DFT results

Calculations on an interstitial Au atom in C (carbon) [Fd-3m] (μ_i = μ_i(pure element) for every species) with HSE (remark: a lower state may be missing; not converged with the cell's size; the guest may have taken a host atom's site; not checked against measurements) yield a formation energy with Fermi level in mid gap of 23.75 eV, a most stable charge with Fermi level in mid gap of 1 e, a formation energy with Fermi level at valence band top (charge +2) of 20.73 eV, a formation energy with Fermi level at valence band top (charge +1) of 21.10 eV, a formation energy with Fermi level at valence band top (charge 0) of 24.13 eV and a formation energy with Fermi level at valence band top (charge -1) of 27.24 eV.
Calculations on interstitial C in zinc-blende GaP [F-43m] (with the pure elements as reservoirs) with HSE (remark: a lower state may be missing; not checked against measurements) yield a formation energy with Fermi level in mid gap of 4.89 eV, a most stable charge with Fermi level in mid gap of 0.00 e, a formation energy with Fermi level at valence band top (charge +1) of 3.93 eV, a formation energy with Fermi level at valence band top (charge 0) of 4.89 eV, a formation energy with Fermi level at valence band top (charge -1) of 6.41 eV and a formation energy with Fermi level at valence band top (charge -2) of 8.44 eV.
Calculations on an interstitial O atom in ZnSe (zinc selenide) (μ_i = μ_i(pure element) for every species) with rev-vdW-DF2 with HSE06 band edges (remark: a lower state may be missing; not checked against measurements) yield a formation energy with Fermi level in mid gap of 0.12 eV and a most stable charge with Fermi level in mid gap of 0.00 e.
With r2SCAN with HSE06 band edges, we obtain for an interstitial Ar atom in GeSi₃ [P-4m2] (atomically ordered alloy, each species in equilibrium with its pure elemental phase) (remark: a lower state may be missing; not checked against measurements) a formation energy with Fermi level in mid gap of 6.14 eV and a most stable charge with Fermi level in mid gap of 0.00 e.
With rev-vdW-DF2 with HSE06 band edges, we obtain for an interstitial Cr atom in MgO (magnesium oxide) (μ_i = μ_i(pure element) for every species) (remark: a lower state may be missing; not checked against measurements) a formation energy with Fermi level in mid gap of 9.11 eV and a most stable charge with Fermi level in mid gap of 2 e.
Calculations on substitutional P on the Se site in As₂Se₃ (arsenic selenide) [C2/m] (Wyckoff position 4i, 3-fold coordinated by As at 2.64 Å on average, Δμ_i = 0 for all elements (elemental references)) with rev-vdW-DF2 with HSE06 band edges (remark: not checked against measurements) yield a formation energy with Fermi level in mid gap of 0.87 eV and a most stable charge with Fermi level in mid gap of -1 e.
With r2SCAN with HSE06 band edges, we obtain for substitutional C on the Si site in sinoite (disilicon dinitride oxide) (μ_i = μ_i(pure element) for every species) (remark: not checked against measurements) a formation energy with Fermi level in mid gap of 6.22 eV and a most stable charge with Fermi level in mid gap of 0.00 e.
With rev-vdW-DF2 with HSE06 band edges, we obtain for substitutional B on the Zr site in ZrO₂ (zirconium dioxide) [P4₂/nmc] (μ_i = μ_i(pure element) for every species) (remark: not checked against measurements) a formation energy with Fermi level in mid gap of 5.66 eV and a most stable charge with Fermi level in mid gap of -1 e.
Calculations on H on O's site in HfO2 [Pca21] (on the 4a site with 4 Hf + 3 O neighbours at a mean 2.33 Å, with the pure elements as reservoirs) with r2SCAN with HSE06 band edges (remark: not checked against measurements) yield a formation energy with Fermi level in mid gap of 4.44 eV and a most stable charge with Fermi level in mid gap of 1 e.
Calculations on substitutional Rh on the Ti site in anatase (titanium dioxide) (μ_i = μ_i(pure element) for every species) with r2SCAN with HSE06 band edges (remark: not checked against measurements) yield a formation energy with Fermi level in mid gap of 8.53 eV and a most stable charge with Fermi level in mid gap of 0.00 e.
Calculations on substitutional Bi on the Si site in alpha-silicon nitride (Wyckoff 6c, CN = 4 (N), d_avg = 1.74 Å, μ_i = μ_i(elemental phase)) with r2SCAN with HSE06 band edges (remark: not converged with the cell's size; not checked against measurements) yield a formation energy with Fermi level in mid gap of 7.25 eV and a most stable charge with Fermi level in mid gap of -1 e.
Calculations on substitutional C on the N site in h-boron nitride (μ_i = μ_i(pure element) for every species) with rev-vdW-DF2 with HSE06 band edges (remark: not checked against measurements) yield a formation energy with Fermi level in mid gap of 4.00 eV and a most stable charge with Fermi level in mid gap of -1 e.
Calculations on substitutional La on the Ta site in ferroelectric lithium tantalate [R3c] (μ_i = μ_i(pure element) for every species) with r2SCAN with HSE06 band edges (remark: not converged with the cell's size; not checked against measurements) yield a formation energy with Fermi level in mid gap of 2.92 eV and a most stable charge with Fermi level in mid gap of -2 e.
Calculations on an interstitial W atom in beta-silicon carbide (μ_i = μ_i(pure element) for every species) with r2SCAN with HSE06 band edges (remark: a lower state may be missing; not checked against measurements) yield a formation energy with Fermi level in mid gap of 10.04 eV and a most stable charge with Fermi level in mid gap of 2 e.
Calculations on substitutional Ta on the Nb site in ferroelectric lithium niobate (μ_i = μ_i(pure element) for every species) with r2SCAN with HSE06 band edges (remark: not checked against measurements) yield a formation energy with Fermi level in mid gap of -0.75 eV and a most stable charge with Fermi level in mid gap of 0.00 e.
Calculations on an interstitial Mo atom in In₄AsP₃ [P-43m] (atomically ordered alloy, each species in equilibrium with its pure elemental phase) with HSE (remark: a lower state may be missing; a hybrid suits this metal reservoir poorly; not checked against measurements) yield a formation energy with Fermi level in mid gap of 3.38 eV, a most stable charge with Fermi level in mid gap of 2 e, a formation energy with Fermi level at valence band top (charge +4) of 1.96 eV, a formation energy with Fermi level at valence band top (charge +3) of 1.96 eV, a formation energy with Fermi level at valence band top (charge +2) of 2.24 eV and a formation energy with Fermi level at valence band top (charge +1) of 3.02 eV.